crystal	space group	system	functional	remark	result
PdO2F5	P1, No. 1	+2.4% uniaxial strain along [001], other dimensions held	rev-vdW-DF2	doubtful: this method may have relaxed the cell to another structure than the given one	DOS within ~0.2 eV of EF 0.788 states/eV per atom; ΔE vs. the undeformed cell 1.426 meV per atom; axial stress under uniaxial loading (tensile positive) 0.949 GPa
molybdenum trioxide	P6_3, No. 173	-	DFT-PBEsol	-	bulk modulus 79 GPa